Simulation summary

MgBe2Se3 (Cc), holes by HSE06 with spin–orbit coupling → (PF/τ)_max (300 K) 7.8 ×10¹⁰ W/(m K² s), (PF/τ)_max (600 K) 24 ×10¹⁰ W/(m K² s), (PF/τ)_max (900 K) 41 ×10¹⁰ W/(m K² s)